Simulation summary

We ran optB86b-vdW on ordered In0.75Ga0.25Te (I422) (remark: doubtful: it includes the strain energy of another functional's geometry) and found that its energy relative to the composition-weighted average of InTe and GaTe in their I4/mcm forms is 24.89 meV/atom.

We ran DFT (r2SCAN) on the (100) surface of SnSi2CGe2 (I-4m2) (7.3 Å film) (remark: doubtful) and found that its electronic density of states near the Fermi level (within about 0.2 eV) is 0.338 states/eV per atom.

When SnPtSSe3 (P3m1) is calculated with PBE+D3(BJ), the a is 3.771 angstrom and the cell length c is 10.67 angstrom.

When a neutral vacancy on the O sublattice (VO) (site 2 of 2) in RbLaAu4O8 (I-4) (28-atom simulation cell) is calculated with PBE+D3, the theoretical widest band gap in the vicinity of the Fermi level is 0.916 eV and the theoretical gap between the highest occupied and lowest unoccupied levels is 0.916 eV.

When zinc metastannate (C2/m) is calculated with DFT-PBE, the a is 12.43 angstrom, the b-axis lattice constant is 3.259 angstrom, the cell length c is 6.886 angstrom, the ρ_calc is 5.803 g/cm^3, the mean nearest-neighbor separation is 1.999 angstrom and the angle β between the conventional lattice vectors a and c is 107.7 degrees.

We ran PET-OMat-S (machine-learned potential) on the (110) surface of NiAg2Al3 (P4/mmm) (4.2-Å-thick slab) and found that its surface energy γ is 1.0 J/m2.

When Na3AuS2 (R-3c) is calculated with hybrid DFT (HSE06), the theoretical widest band gap in the vicinity of the Fermi level is 3.541 eV and the theoretical gap between the highest occupied and lowest unoccupied levels is 3.541 eV.

We ran DFT-PBE on Zn2SeO (Cmmm) and found that its mean atomic volume is 18 A^3/atom.

When bct carbon (I4/mmm) is calculated with DFT (r2SCAN), the me* is 0.38 m_e. As measured, C (diamond, Fd-3m) has an electron mass of 0.386 m_e (single crystal, conductivity, time-resolved cyclotron resonance).

When a neutral Nb self-interstitial (Nb_i) in α-niobium subcarbide (Pnma) (24-atom simulation cell, C-rich chemical potentials) is calculated with PET-OMat-S (machine-learned potential), the E_form is 7.1 eV.

When a neutral vacancy on the Ir sublattice (VIr) in RuIrCo (P3m1) (27-atom simulation cell) is calculated with DFT (r2SCAN), the electronic density of states near the Fermi level (within about 0.4 eV) is 1.094 states/eV per atom, the DOS spin polarization near EF is -16.99 % and the maximum site-projected spin moment is 1.932 μ_B.

When the (100) surface of Cd2ZnS2Se (Imm2) (4.1 Å film) is calculated with hybrid DFT (HSE06), the theoretical direct band gap is 3.214 eV.